Compound & Symmetry & Case & Theory & Remark & Result \\
\hline
amorphous multicomponent oxide with In, Ga and Zn cations in a mole ratio of 3:1:2 & - & H atom (neighbours Ga at 1.68 Å (which has 4 O), In at 1.90 Å (5 O), Zn at 2.16 Å (4 O); nearest O at 2.41 and 2.44 Å) at interstitial H (charge -1; as H on metal; nearest metals Ga at 1.7 Å, In at 1.9 Å, Zn at 2.2 Å, Ga at 3.0 Å and In at 3.4 Å) & LAK on r2SCAN geometries & such values missed their lab check, which had only other elements; a learned potential made the glass; the structure isn't a minimum in HSE06; usually not the lowest form at this charge & ²H quadrupole coupling C_Q (eQV_zz/h) 0.079 MHz; quadrupolar asymmetry parameter η$_{Q}$ 0.27 \\
α-quartz SiO$_{2}$ & P3$_{2}$21, #154 & pair made of a substitutional boron impurity at the silicon site and a missing oxygen atom, charge +1, C1 symmetry, local vibrational mode: the 2nd highest of 4 & r2SCAN meta-GGA & its lab check passed, but had no case like this & ¹¹B→¹⁰B isotope shift of the harmonic frequency for the defect's B atom 36.6 cm-1 \\
a-HfO$_{2}$ (6.7 OH/nm²) & - & reaction [C2H5O]* + Hf(OtBu)4 → OtBu* + [C2H5O]Hf(OtBu)3 (Hf(OtBu)4 = tetrakis(tert-butoxo)hafnium) at a full inhibitor layer of ethanol (bound by EtOH + OH* → C2H5O* + H2O; 5.9 per nm²), surface cell area 1.19 nm², p = 10 Pa & transition-state theory on rev-vdW-DF2//r2SCAN+rVV10 & not checked against measurements; from a constrained structure, not a true saddle; in the adsorbed product the ligand only bridges to the surface; one patch of a glass that a learned potential made; the constraint may raise the top; with estimated vibrations & common logarithm of the rate coefficient for the reverse process (per second) at 250 °C 9.0 \\
CH$_{3}$CHC* dissociation to CH$_{2}$CHC* + H* on the (110) face of the γ phase of TiAl, Al-terminated & - & - & harmonic transition-state theory on optB88-vdW//rev-vdW-DF2 & the same calculation in rev-vdW-DF2 missed its lab check on barriers & log10(k$_{f}$/s⁻¹) at 200 °C 2.1; log10(k$_{f}$/s⁻¹) at 300 °C 4.0; log10(k$_{f}$/s⁻¹) at 400 °C 5.3; lg(k$_{rev}$/s⁻¹) at 300 °C, site-normalised, unit coverages 3.2 \\
first intermediate in the aqueous cleavage of the Si-N bond of Si(NH2)3-NHSiH3 (a cluster model of silicon nitride) by HO2⁻ (keeping its O-O bond) & - & 3 further explicit waters, etchant at 1 mol/L, associative path; at this point: adduct & B3LYP-D4/C-PCM & - & Si–N distance to the leaving group 1.757 Å; d(Si–O) of the new bond 1.938 Å; angle subtended at the central atom by the added group and the leaving group 84 degrees \\
HfO$_{2}$/SiO$_{2}$ gate stack on Si(001) & - & Si atom (bonded to 1 O at 1.65 Å, 1 Cl at 2.08 Å and 2 Si at 2.29 to 2.31 Å; bonded to the added Cl; 0.8 Å into the Si from the Si/SiO2 interface at the channel's upper face) at a Si dangling bond (backed by two Si and one O) with added Cl (charge 0; 0.2 Å into the Si from the Si/SiO2 interface at the channel's upper face) in a stack & HSE06 hybrid DFT & one small model of the interface & ground-state Si partial charge from intrinsic atomic orbitals 0.83 e \\
bare (111) face of Cu & - & one impact of a neutral 25 eV F atom, normally incident on a substrate at 0 K, aimed 0.1 Å off the outermost copper atom, along a line 0.10 Å from top-layer copper and 1.36 Å from copper 2.1 Å beneath the top & r2SCAN molecular dynamics & not checked against measurements; the pseudopotentials make the closest collision's repulsion too low; one trajectory, not a mean & number of target bonds broken and not re-formed 0.00 \\
reaction BF$_{3}$(NH$_{3}$)(g) + e⁻ → BF$_{3}$(g) + NH$_{3}$⁺(g) + 2e⁻ & - & - & r2SCAN-D4//ωB97X-D3(BJ) & not checked against measurements & E$_{th}$ (thermochemical, 0 K) 10.80 eV \\
AlBr on Mo(111) & - & - & detailed balance with unit sticking on optB88-vdW//rev-vdW-DF2 & the same calculation in rev-vdW-DF2 missed its lab check on binding energies; some starts fell apart, so it may be short-lived & lg(k$_{des}$/s⁻¹) at T = 200 °C -20.6; lg(k$_{des}$/s⁻¹) at T = 300 °C -14.2; lg(k$_{des}$/s⁻¹) at T = 400 °C -9.8 \\
gaseous VO(OH)2 & - & name: dihydroxooxovanadium & binary-encounter-Bethe (BEB) theory on Hartree-Fock orbitals with an ωB97M-V threshold & not checked against measurements; its ionization threshold is unsure; Hartree-Fock's electronic state may differ from DFT's & Maxwellian-averaged ionization rate coefficient at an electron temperature of 2 eV 1.3e-16 m³/s; Maxwellian-averaged ionization rate coefficient at an electron temperature of 3 eV 1e-15 m³/s; Maxwellian-averaged ionization rate coefficient at an electron temperature of 5 eV 7.5e-15 m³/s; Maxwellian-averaged ionization rate coefficient at an electron temperature of 10 eV 4.4e-14 m³/s \\
amorphous multicomponent oxide with In, Ga and Zn cations in a mole ratio of 2:1:1 & - & O atom (bonded to 3 In and 1 Ga; 3.99 Å from the defect) at interstitial H (charge -1; as a hydroxyl; nearest metals Zn at 2.4 Å, Ga at 2.9 Å, In at 2.9 Å, In at 2.9 Å and In at 3.0 Å) & r2SCAN meta-GGA & such values missed their lab check; a learned potential made the glass; it may ionize in a larger cell; metals trap two of the electrons, and in HSE06 such forms are almost never as stable as charge +1; the sign means little, as η is near 1 & ¹⁷O C_Q 3.31 MHz; quadrupolar asymmetry parameter η$_{Q}$ 0.99 \\
monoclinic HfZrO$_{4}$ & Pc, #7 & pair made of a missing hafnium atom and hydrogen in an interstitial position, polar orthorhombic phase, Hf and Zr in alternate (001) planes, charge -3, atom: O with 1 H at 0.97 Å, 1 Hf at 2.14 Å and 1 Zr at 2.18 Å, 1.0 Å from the defect & r2SCAN ΔSCF & such values missed their lab check & O 1s BE shift referenced to the same crystallographic site in the pristine host 1.00 eV; O 1s binding energy minus its site-averaged value in the defect-free lattice 0.78 eV; initial-state contribution to the O 1s core-level shift relative to the same site in the perfect crystal 0.24 eV; screening contribution to the O 1s binding-energy shift with respect to the corresponding site in the pristine crystal 0.76 eV \\
reaction MoHCp2* → MoCp2* + H* on Mo/N-terminated β-Mo2N(001) & - & - & harmonic transition-state theory on RPBE//rev-vdW-DF2 & - & log10(k$_{f}$/s⁻¹) at 200 °C 9.7; log10(k$_{f}$/s⁻¹) at 300 °C 10.2; log10(k$_{f}$/s⁻¹) at 400 °C 10.6; lg(k$_{rev}$/s⁻¹) at 300 °C, site-normalised, unit coverages 8.3 \\
amorphous multicomponent oxide with In, Ga and Zn cations in a mole ratio of 1:2:1 & - & O atom (bonded to 2 In and 1 Ga; 3.06 Å from the defect) at an O vacancy holding one H (charge -1; as H on metal; the missing O was bonded to 1 In and 2 Ga; nearest metals In at 1.6 Å, Ga at 1.7 Å, Ga at 2.0 Å, Zn at 3.4 Å and In at 3.8 Å) & LAK on r2SCAN geometries & such values missed their lab check; a learned potential made the glass; metals trap two of the electrons, and in HSE06 such forms are almost never as stable as charge +1 & ¹⁷O C_Q 3.53 MHz \\
the gas-phase reaction Se(OEt)2 → SeH(OEt) + MeCHO & - & - & transition-state theory on CCSD(T)//PBE0-D3(BJ) & not checked against measurements & base-10 logarithm of the high-pressure limiting rate constant (in s⁻¹) at 200 °C -7.8; base-10 logarithm of the high-pressure limiting rate constant (in s⁻¹) at 300 °C -4.1; base-10 logarithm of the high-pressure limiting rate constant (in s⁻¹) at 400 °C -1.5 \\
amorphous In-Ga mixed oxide with a molar In-to-Ga ratio of 3:1 & - & Ga atom (neighbours O at 1.80, 1.84 and 1.85 Å; H at 1.62 Å; nearest metal Ga at 3.15 Å; 1.62 Å from the defect) at an O vacancy holding two H (charge 0; as two H on metals; the missing O was bonded to 2 In and 2 Ga; nearest metals Ga at 2.1 Å, In at 2.1 Å, Ga at 2.2 Å, In at 2.5 Å and Ga at 3.3 Å) & r2SCAN meta-GGA & not checked against measurements; a learned potential made the glass; with the core hole its sign may differ & initial-state Ga 1s binding energy relative to the average for gallium in the defect-free film -0.12 eV; initial-state contribution to the Ga 1s binding energy shift, referenced to the same atom with no defect present 0.14 eV \\
adsorbed cyclic CH(CH$_{3}$)CH$_{2}$CH$_{2}$CH$_{2}$CH$_{2}$ on the Al$_{3}$Sc(111) surface exposing both Al and Sc & - & - & optB88-vdW//rev-vdW-DF2 & the same calculation in rev-vdW-DF2 missed its lab check & adsorption energy ΔE$_{ads}$ (exothermic negative) -0.64 eV; ΔE$_{f}$ [CH$_{4}$(g)/H$_{2}$(g) reference] 3.38 eV \\
Ta(N(CH$_{3}$)$_{2}$)4 adsorbate on the Si-terminated TaSi$_{2}$(10-12) slab & - & - & rev-vdW-DF2 & - & sum of net atomic Bader charges over the adsorbate -0.46 e; Δφ on adsorption at 2.04 nm² per adsorbate -1.37 eV; highest harmonic vibrational frequency of the adsorbate 3061 cm-1 \\
the aqueous cleavage of the Si-N bond of Si(NH2)3-NHBH2 (a cluster model of SiBN) by HF & - & 3 further explicit waters, etchant at 1 mol/L, associative path & PBE0-D3(BJ)/SMD//B3LYP-D4 & this method missed its lab check & Gibbs free energy of the product complex relative to the separated reactants at 25 °C -86.2 kJ mol⁻¹ \\
cubic Au & Fm-3m, #225 & oxygen in an interstitial position & r2SCAN + defect scattering theory & - & Δρ$_{0}$/c in the dilute limit 6.41 μΩ cm per at.% \\
an O vacancy near the interface of monoclinic HfO2(001) on amorphous SiO2 & - & 3.5 Å into the monoclinic HfO2 from interface 2, at a site bonded to 3 Hf & TASK & one site in one model; the defect moves or rebonds away from this site; a nearby site is lower; a lower state of another sort isn't counted; the same calculation in HSE06 missed its lab check & E$_{t}$ − E$_{V}$ (+2/+1, m-HfO$_{2}$) 3.38 eV \\
AlN (wurtzite), O content 6.25% of anion sites, compensating cation vacancies 2.08% of cation sites & - & Al$_{47}$N$_{45}$O$_{3}$ supercell, +3% biaxial strain in the (0001) film plane & HSE06 on r2SCAN+rVV10 geometries & this method missed its lab check & theoretical bandgap (counting any defect levels) 4.31 eV \\
β-Si$_{3}$N$_{4}$ & - & silicon interstitial, most stable configuration of each charge state & HSE06 hybrid DFT & the spin is unsure; not checked against measurements & V$_{rel}$ (q = 0) 5.2 Å^3; dE_f/dε for biaxial strain in the (001) plane, tension positive, q = 0 -139 meV/%; minimum ∂E$_{form}$/∂ε over orientations, uniaxial tension along [100] with lateral relaxation, charge state 0 -139 meV/%; highest slope of formation energy vs. tensile strain among defect orientations, uniaxial stress along [100], charge 0 58 meV/% \\
reaction Ti(N(CH3)2)2(NH2)* → Ti(HN(CH3)2)(N(CH3)2)(NH)* on N/Ti-terminated TiN(100) & - & - & rev-vdW-DF2 & this method puts whole depositions too far uphill & reaction energy E$_{rxn}$, non-interacting separate adsorbates 0.75 eV \\
an extra Cu atom in amorphous TiSi2O6 & - & Fermi level at mid-gap & r2SCAN meta-GGA & not checked against measurements; a learned potential made the glass & lowest-energy charge state 1 e \\
amorphous multicomponent oxide with In, Ga and Zn cations in a mole ratio of 1:3:6 & - & Zn atom (neighbours O at 2.01, 2.04, 2.05 and 2.33 Å; H at 1.64 Å; nearest metal Zn at 2.67 Å; 1.64 Å from the defect) at interstitial H (charge -1; as H on metal; nearest metals Zn at 1.6 Å, Zn at 1.7 Å, Zn at 2.7 Å, Zn at 3.0 Å and Zn at 3.0 Å) & HSE06 ΔSCF on r2SCAN geometries & not checked against measurements; a learned potential made the glass; usually not the lowest form at this charge; without the cell's charged background, about 0.2 eV higher per unit of positive charge & Zn 2p XPS binding energy shift vs. the mean over Zn atoms in the defect-free film 0.37 eV \\
cubic BiPtSe & P2$_{1}$3, #198 & after r2SCAN structural relaxation & r2SCAN meta-GGA & - & Fermi velocity averaged over the Fermi surface 5.06 ×10⁵ m/s \\
cubic LuPd$_{2}$Sn & Fm-3m, #225 & after r2SCAN structural relaxation & HSE06 hybrid DFT & - & Fermi velocity averaged over the Fermi surface 7.81 ×10⁵ m/s \\
unsupported (211) nanosheet comprising 5 cationic layers of antipolar Pbca-ZrO$_{2}$ & - & planes indexed using lattice constants 10.1, 5.3, 5.1 Å, after adsorption of 4 H$_{2}$O on each face of the 91 Å² cell & LDA on r2SCAN+rVV10 geometries & not checked against measurements & relative energy (references: bulk monoclinic P21/c and free H$_{2}$O, 0 K) 84.1 meV per cation; E$_{rel}$ of the parent crystal (reference: bulk monoclinic P21/c) 26.4 meV per cation \\
a-Al$_{2}$O$_{3}$ (7.2 OH/nm²) & - & inhibitor layer of tris(dimethylamino)(methyl)silane (bound by SiMe(NMe2)3 + H* → SiC5H15N2* + C2H7N), A = 1.11 nm² per cell & HSE06-D3(BJ)//r2SCAN+rVV10 & r2SCAN+rVV10 missed its lab check on layers' densities and losses; one patch of a glass that a learned potential made; the slab has a lower form & ΔE$_{rxn}$ per added molecule, 0 → 0.9 nm⁻² -1.61 eV \\
breakup of surface-bound Si$_{2}$ into 2 adsorbed Si on RuAl(100) terminated by Al & - & - & rev-vdW-DF2 & this method missed its lab check & barrier height from the adsorbed reactant to the transition state 0.83 eV \\
CH$_{3}$CHO(ads) → CH$_{3}$CO(ads) + H(ads) on Si-terminated IrSi(011) (axes b < a < c) & - & - & r2SCAN+rVV10//rev-vdW-DF2 & the same calculation in rev-vdW-DF2 missed its lab check & barrier height from the adsorbed reactant to the transition state 0.59 eV; transition-state energy relative to the gas-phase reactant -1.39 eV \\